First-principles data

Q: What does DFT (PBEsol) give for diffusion of the Ti(Sc)-V(Sc) complex in C-type scandia (path: the lowest for long-range travel, charge -2) (remark: a rival form or path lies close; not checked against measurements)?
A: The migration volume (positive if pressure raises the barrier) is 5.2 Å³, the slope of the migration barrier with tensile biaxial strain in the (001) plane (minimum over orientations) is -251 meV/%, the slope of the migration barrier with tensile biaxial strain in the (001) plane (maximum over orientations) is 47 meV/%, the slope of the migration barrier with tensile strain under uniaxial stress along [110] (minimum over orientations) is -152 meV/% and the slope of the migration barrier with tensile strain under uniaxial stress along [110] (maximum over orientations) is 47 meV/%.

Task: estimate the DD-r²SCAN result for Sn(i) migration in cubic calcium fluoride [Fm-3m, No. 225] (path: the lowest for long-range travel, charge 0) (remark: depends on the cell's size; a rival form or path lies close; not checked against measurements).
Answer: migration volume (positive if pressure raises the barrier) 6.9 Å³, slope of the migration barrier with tensile biaxial strain in the (001) plane (minimum over orientations) -129 meV/%, slope of the migration barrier with tensile biaxial strain in the (001) plane (maximum over orientations) 14 meV/%, slope of the migration barrier with tensile strain under uniaxial stress along [110] (minimum over orientations) -165 meV/% and slope of the migration barrier with tensile strain under uniaxial stress along [110] (maximum over orientations) 93 meV/%